Calculated properties

RPBE//r2SCAN+rVV10 run on ZnF2 surface with (110) orientation, reaction Zn(N2H4)* + 2 F* → Zn vacancy + ZnF2(N2H4)(g) at a top Zn atom (originally bonded to 5 F), periodic surface cell, 1.65 nm² in area (remark: not checked against measurements) finished: desorption energy of the etch product = 2.34 eV
LAK on r2SCAN geometries run on amorphous indium zinc oxide with an atomic In:Zn ratio of 1:2, O atom (bonded to 1 In and 3 Zn at 1.92 to 2.28 Å), defect-free quenched configuration #5 (remark: such values missed their lab check; a learned potential made the glass) finished: quadrupole coupling C_Q of ¹⁷O = 4.00 MHz
DFT-PBEsol run on w-ZnS:Cd with Cd at 33.3% of cation sites, stress-free, single Zn32Cd16S48 special quasirandom structure, collective polarization reversal through the hexagonal-BN-like intermediate (remark: the same calculation in r2SCAN+rVV10 missed its lab check; real films switch at far lower fields) finished: intrinsic coercive field from the path's steepest slope (forward) = 35.4 MV/cm, intrinsic coercive field from the path's steepest slope (backward) = 35.8 MV/cm
harmonic transition-state theory on RPBE//rev-vdW-DF2 run on step CH3CH(CH3)OH* → CH3C(CH3)OH* + H* on COD-precovered Ru(0001) (1.3 COD/nm²), 1.59 nm² cell, cod: 1,5-cyclooctadiene (remark: any barrier to entering the layer is left out; may be too fast, as any rise to the separated fragments isn't counted) finished: log10 of the reaction probability per collision from the gas (300 °C, if the layer doesn't block it) = -15.0
LAK + defect scattering theory run on cubic nickel disilicide (space group Fm-3m, cubic), P on Si's site near Si on Ni's site (remark: not checked against measurements; the real crystal may never be dilute in its defects) finished: residual resistivity in the dilute limit = 22.6 μΩ cm per at.%
optB88-vdW//rev-vdW-DF2 run on acac adlayer on Al/Ru-terminated RuAl(110), 1.77 nm² cell, acac: acetylacetonate (remark: not checked against measurements; a forced packing, past saturation) finished: mean formation energy per adsorbate (3.9 per nm², against CH4(g), H2O(g) and H2(g)) = 4.33 eV
LAK on r2SCAN geometries run on amorphous indium zinc oxide with an atomic In:Zn ratio of 1:5, O atom (bonded to 1 In and 3 Zn at 1.99 to 2.08 Å), defect-free quenched configuration #3 (remark: such values missed their lab check; a learned potential made the glass) finished: quadrupole coupling C_Q of ¹⁷O = -2.35 MHz
DFT-HSE06 run on bixbyite indium sesquioxide, carbon-for-oxygen substitution, net magnetization 1 μB (q = +3), 0 μB (q = +2) (remark: it has rearranged away from the named sites; a lower state was found; one charge is never the lowest (negative U)) finished: transition level above valence band (+3/+2) = 1.53 eV, transition level below conduction band (+3/+2) = 1.08 eV
ωB97M-V/SMD//B3LYP-D4 run on breaking of the In-As bond in a cluster model of InAs, In(OH)2(H2O)-AsH2, on reaction with HF in the aqueous phase, no further explicit waters, etchant at 1 mol/L, an alternative to the lowest path found, a path on which the metal first binds the new group (remark: this method missed its lab check; the metal has fewer neighbors than in many solids, so may react far more easily than its film; the metal may hold too few waters; ωB97M-V's barriers on metals are below measured ones) finished: Gibbs energy barrier at 25 °C (largest rise from the reactants or any minimum reached first) = 119.7 kJ/mol
harmonic transition-state theory on rev-vdW-DF2 run on surface step MoCl5* + SiI3* → MoCl4* + SiClI3* at Si-terminated MoSi2(10-11) in its hexagonal phase (remark: this method missed its lab check on barriers; the surface itself rearranges; the path may rise further; a much lower path may exist; only an estimate, as no saddle converged) finished: log10 of the backward rate constant in s⁻¹ (300 °C, per site at unit coverages) = 4.2
r2SCAN on HSE06 geometries run on ZB gallium(III) arsenide, silicon-for-arsenic substitution next to a silicon-for-arsenic substitution, charge -1, spin 1/2, about C2v symmetry, nucleus: As with 4 Ga at 2.44 to 2.48 Å, 4.01 Å from the atom with the most spin, mean of 4 alike (remark: probably depends on the cell's size; the isotropic part lacks core polarization; in a test radical the isotropic part was over 25% off the all-electron value) finished: isotropic ⁷⁵As hyperfine coupling a = 5.23 MHz, axial ⁷⁵As hyperfine coupling b (A∥ = a + 2b) = 6.45 MHz
HISS run on substitutional P on the Ge site near the Ge(001) surface covered with GeO2, 3.6 Å deep in Ge, measured from interface 1 (remark: one site in one model; a metastable level in HSE06; the same calculation in HSE06 missed its lab check) finished: transition level above valence band of Ge (+1/0) = 0.85 eV, transition level above valence band of Ge (0/-1) = 0.75 eV
rev-vdW-DF2 run on out-diffusion of N toward the Si/Ti-terminated C54 TiSi2(131) surface, axes a < b < c, the most weakly bound atom of an adsorbed layer of 5.4 N atoms/nm² (4 per cell), with the others left on the surface, from its most stable site up to 2.15 Å deep to that on the surface (remark: not checked against measurements; metastable, as a structure with a displaced host atom lies lower; a lower route may have been missed; not the effective barrier, as the route passes a lower minimum that would trap the atom) finished: energy of the saddle point relative to the starting site (without zero-point energy) = 0.09 eV
PBEsol on rescaled r2SCAN geometries run on cubic Al2Sc (space group Fd-3m, cubic), freestanding [110]-oriented nanowire, 0.46 nm in diameter,, 5 atoms per unit cell, composition Al3Sc2 finished: largest atomic magnetic moment = 0.19 μB, lowest atomic magnetic moment (negative if opposed to the largest) = 0.00 μB, net sum of the atomic magnetic moments (per 5-atom cell) = 0.40 μB
RPBE on rescaled r2SCAN geometries run on Pd2Si (space group P-62m), free-standing 1.68 nm thick (10-10) film, 21 atomic layers, both faces Pd-terminated and cut 0.34 Å above the next Si layer, 300 K, current along [1-210] (remark: not checked against measurements) finished: ballistic conductance per width (Fermi level shifted by -0.2 eV) = 7.90 G₀/nm, ballistic conductance per width (Fermi level shifted by -0.1 eV) = 6.38 G₀/nm, ballistic conductance per width (Fermi level shifted by +0.1 eV) = 6.56 G₀/nm, ballistic conductance per width (Fermi level shifted by +0.2 eV) = 6.61 G₀/nm
r2SCAN with HSE06 band edges run on monoclinic InAl7N8 (space group Cm, monoclinic), iridium-for-indium substitution, ordered alloy, elemental reference states for all atomic chemical potentials (remark: not checked against measurements) finished: formation energy with Fermi level in mid gap = 3.92 eV, most stable charge with Fermi level in mid gap = 1 e
r2SCAN+rVV10 run on Ti-substituted Hf0.5Zr0.5O2 with the tetragonal P42/nmc structure and an Ti cation fraction of 12.5%, in-plane cell vectors of the polar phase's (001) plane scaled by +2% biaxial strain, own orientation of lowest energy, one special quasi-random Hf14Zr14Ti4O64 cell (remark: this method missed its lab check; the tetragonal cell is distorted, and is tetragonal only on average) finished: energy relative to the polar Pca21 film = 2.6 meV per formula unit
B3LYP-D4/C-PCM run on aqueous-phase scission of the silicon–oxygen bond in Si(OH)2F-OSi(OH)3 (a molecular model for SiO2) by the H2F3⁻ ion, associative attack at 1 molar etchant, with 3 more water molecules included explicitly (remark: this method missed its lab check) finished: Gibbs energy rise at 25 °C (between the two points that set ωB97M-V's barrier) = 51.3 kJ/mol
ωB97M-V//ωB97X-D3(BJ) run on Ga(C2H5)(CH3)2 + Al(CH3)3 → Ga(CH3)3 + Al(C2H5)(CH3)2 (gas-phase ligand exchange) (remark: not checked against measurements) finished: reaction enthalpy at 298 K = 3.2 kJ/mol, Gibbs energy of reaction at 100 °C and 1 bar = 3.4 kJ/mol, Gibbs energy of reaction at 200 °C and 1 bar = 3.5 kJ/mol, Gibbs energy of reaction at 300 °C and 1 bar = 3.6 kJ/mol, Gibbs energy of reaction at 400 °C and 1 bar = 3.6 kJ/mol
DFT-r2SCAN run on hexagonal carborundum (space group P63mc, hexagonal), substitutional N on the C site at the Si core of the basal 90° Shockley partial dislocation, 4H polytype, Burgers vector 1/3⟨1-100⟩, line along ⟨11-20⟩, glide plane (0001), core structure: glide set, with the single-period reconstruction, one defect per 12.3 Å of line finished: distance from N to its nearest atom (at the core, charge +1) = 1.85 Å, Löwdin charge of N (at the core, charge +1) = -0.87 e, distance of its best site from the core's centre (charge +1) = 2.9 Å, excess Voronoi volume of its best site in the clean core (charge +1) = -4.1 %
DFT-r2SCAN run on in-plane Zn diffusion at the Rh(111)/TiN(111) coincidence interface (N-terminated TiN), 16:13 supercell match, relative rotation 13.9°, with the strain (-0.4% and -0.4%) applied to TiN (remark: this method missed its lab check; an idealized interface) finished: energy of the substitutional Zn above the most stable state of Zn there = 0.00 eV, energy of the pair of substitutional Zn and a vacancy on Rh sites above the most stable state of Zn there = 0.44 eV
ωB97M-V/C-PCM//B3LYP-D4 run on attack of HF2⁻, accompanied by NH4⁺, that cleaves the Si–Ge bond of SiH3-GeH3 (a molecular model of SiGe) in water, microsolvated by 3 additional H2O, c(preassociated etchant) = 1 mol/L, associative path (remark: this method missed its lab check; the change with temperature is unreliable; rough, as its top isn't a saddle; ωB97M-V's barriers for Ge and SiGe are far above those from measured etch rates) finished: log10 of the Eyring rate per bond in s⁻¹ (80 °C, 1 mol/L of preassociated etchant) = -0.8
LAK on r2SCAN geometries run on amorphous 2:1:1 indium-gallium-zinc oxide, In atom (with a share of the trapped electrons; neighbours O at 2.15 and 2.55 Å; H at 2.34 Å; nearest metal Zn at 2.95 Å; 2.34 Å from the defect) at an O vacancy with one H 3.7 Å away (charge -1; as H on metal; the missing O was bonded to 1 In, 1 Ga and 1 Zn; the metals nearest to the vacant site are In at 2.2 Å, In at 2.6 Å, Ga at 3.3 Å, Zn at 3.6 Å and Ga at 3.8 Å) (remark: such values missed their lab check, which had only other elements; a learned potential made the glass; it may ionize in a larger cell; metals trap two of the electrons, and in HSE06 such forms are almost never as stable as charge +1; includes a lasting rearrangement of the glass) finished: quadrupole coupling C_Q of ¹¹⁵In = -377 MHz, field-gradient asymmetry η = 0.07
r2SCAN+rVV10 run on amorphous Si3N4 with NH2 and NH surface densities of 4.3 and 4.3 nm⁻², etch step (*N)2SiF2 + HF(g) → (*N)SiF3 + *NH (HF breaking the Si-N back bond; once the site has reacted with 1 HF), site: Si, initial bonds: F 1.59 Å, F 1.60 Å, N 1.72 Å, N 1.73 Å, bond broken: 1.72 Å, cell area: 1.16 nm² (remark: not checked against measurements; its edge-sharing tetrahedra may be unusually reactive; one patch of a glass that a learned potential made; one site of one small amorphous model; the surface is metastable, as it has a lower form) finished: reaction energy (from the separated reactants to the product) = -1.07 eV
PBEsol on r2SCAN geometries run on cubic IrAl (space group Pm-3m, cubic), molybdenum diffusing by the vacancy mechanism, on the Ir sublattice, in a pair with one Ir vacancy (remark: not checked against measurements; a structure wasn't relaxed in its final electronic state; an upper bound; activation energies built on it missed their lab check) finished: migration barrier (in all three dimensions) = 4.82 eV, top of the highest hop in which the guest moves (above the lowest guest-vacancy pair) = 4.58 eV
binary-encounter-Bethe (BEB) theory on G0W0 levels//ωB97X-D3(BJ) run on gaseous La(OH)3, name: trihydroxolanthanum (remark: not checked against measurements) finished: electron-impact ionization rate coefficient (Maxwellian electrons, kT = 2 eV) = 3.5e-16 m³/s, electron-impact ionization rate coefficient (Maxwellian electrons, kT = 3 eV) = 2.8e-15 m³/s, electron-impact ionization rate coefficient (Maxwellian electrons, kT = 5 eV) = 1.7e-14 m³/s, electron-impact ionization rate coefficient (Maxwellian electrons, kT = 10 eV) = 8.5e-14 m³/s
PBEsol on r2SCAN geometries run on ZrC (space group Fm-3m), Pd migration by the vacancy mechanism, on C's site, paired with a vacancy of C (remark: the same calculation in r2SCAN missed its lab check) finished: activation energy of diffusion at a fixed vacancy concentration = 2.86 eV
PBEsol ΔSCF on r2SCAN geometries run on m-hafnium dioxide, magnesium-for-hafnium substitution next to a zirconium-for-hafnium substitution, charge -2, atom: Mg with 7 O at 2.02 to 2.50 Å, part of the defect (remark: such values missed their lab check, which had only other elements; the frozen core may make Mg's shifts 10 to 20% too large) finished: core-level Mg 2p binding-energy shift (relative to Mg on Hf's site at charge -2) = 0.04 eV
rev-vdW-DF2//r2SCAN+rVV10 run on otherwise H-covered Ge(001)-2×1, reaction SiH2Cl2(g) → SiH2Cl* + Cl* (dissociative adsorption; SiH2Cl goes to the Ge atom and Cl to the B atom) at the two atoms of one dimer (bare Ge and bare B), 2.56 nm² cell (remark: r2SCAN+rVV10 missed its lab check on barriers) finished: activation barrier (from the adsorbed state) = 0.38 eV, transition-state energy (relative to the separated reactants) = 0.04 eV, overall barrier (largest rise from any state to a later one) = 0.38 eV
DFT-HSE06 run on α-quartz silicon dioxide (space group P3221, trigonal), zirconium-for-silicon substitution next to a zirconium-for-silicon substitution, charge -1, spin 1/2, about C1 symmetry, nucleus: Zr with 4 O at 1.97 to 1.99 Å, part of the defect and with the most spin (remark: hardly checked against measurements for such a metal; a lower, rearranged state exists; much of the isotropic part may be the PAW potential's error; the isotropic part is numerically unsure by about 3 MHz; the orbital term is left out, and may be large; the isotropic part lacks core polarization) finished: principal ⁹¹Zr hyperfine value (smallest in size) = -165 MHz, principal ⁹¹Zr hyperfine value (middle in size) = -177 MHz, principal ⁹¹Zr hyperfine value (largest in size) = -210 MHz
DFT-HSE06 run on β-Ga2O3 (space group C2/m), Fe on Ga's site next to Li on Ga's site, charge -1, spin 2, on the Ga site with 4 O at a mean 1.84 Å and the Ga site with 6 O at a mean 2.00 Å, about C1 symmetry, nucleus: Fe with 6 O at 1.70 to 2.12 Å, part of the defect and with the most spin (remark: transition-metal guests' couplings missed their lab check; the orbital term is left out, and may be large) finished: principal ⁵⁷Fe hyperfine value (smallest in size) = -13.8 MHz, principal ⁵⁷Fe hyperfine value (middle in size) = -16.8 MHz, principal ⁵⁷Fe hyperfine value (largest in size) = -28.1 MHz, core-polarization part of the isotropic ⁵⁷Fe hyperfine coupling = -30.5 MHz
r2SCAN+rVV10//rev-vdW-DF2 run on reaction Cu(hfac)(vtms)(g) + [AlI3]2(g) + 2 H2(g) → CuAl(s) + Al(hfac)I2(g) + vtms(g) + 4 HI(g), hfac: hexafluoroacetylacetonate, vtms: vinyltrimethylsilane, SiC5H12 (remark: this method missed its lab check, putting depositions too far uphill) finished: electronic reaction energy = 2.46 eV, reaction free energy with each gas at 1 bar (200 °C) = 0.81 eV, reaction free energy with each gas at 1 bar (300 °C) = 0.51 eV, reaction free energy with each gas at 1 bar (400 °C) = 0.21 eV